Simulation summary

Task: estimate the LAK on r2SCAN geometries result for an O atom (bonded to 2 In and 2 Zn; 2.82 Å from the defect) at an O vacancy holding one H (charge +1; as H on metal; the missing O was bonded to 1 In, 1 Ga and 2 Zn; nearest metals Ga at 1.9 Å, Zn at 2.0 Å, In at 2.3 Å, Zn at 2.6 Å and Ga at 3.5 Å) in low-density amorphous InGaZnO4 (5.53 g/cm³) (remark: such values missed their lab check; a learned potential made the glass).
Answer: ¹⁷O NMR quadrupolar coupling parameter C_Q 2.05 MHz